formula & system & method & remark & binding energy Eb of the carbon 1s level with respect to the vacuum level of the surface without adsorbates (calibrated to one measured line) [eV] \\
\hline
SiO2 (amorphous, dried, strained and exposed Si, free OH: 1.4/nm²) & C atom (in C9H17N2Zr; bonded to H, 2 C and Zr; one of 5 alike) of reacted ZrCp(NMe2)3 (split into C9H17N2Zr (on O) and C2H6N (on Si)), adsorbate coverage of 0.69 per nm² & HSE06 ΔSCF on r2SCAN+rVV10 geometries & its lab check passed, but had no case like this; one small patch, and a learned potential made the glass; the surface is metastable, as it has a lower form; other products may be lower & 289.96 \\